HSE06+D3 predicts that KNbSe2 (P6_3/mmc) has a magnetization M of 0.00 μ_B/atom. HSE06 hybrid DFT predicts that Ba3C6Li2S4 (R-3m) has a calculated Eg of 0.26 eV. r2SCAN meta-GGA predicts that K2RuS2 (Immm) has a highest magnetic moment on any atom of 1.30 Bohr magnetons, a saturation magnetic polarisation Js of 0.00 T and a ferromagnetic stabilization energy relative to the lowest competing magnetic order of -116.7 meV per magnetic atom. GGA-PBE gives Se4Ti5 (I4/m) a bulk elastic modulus of 84 GPa.